crystal; case; theory; remark; length of the As–H bond [angstrom]; interatomic distance of the As-Ni bond (adsorbate to substrate) [angstrom]; perpendicular height above the outermost heavy atom of the adsorbate-free substrate [angstrom]
bare, unpassivated (110) NiAl; As atom (bonded to 3 H, and to Ni of the surface) of intact adsorbed AsH3, coverage = 1.08/nm2; r²SCAN+rVV10; at best metastable, as a reacted form is lower; 1.51; 2.30; 2.3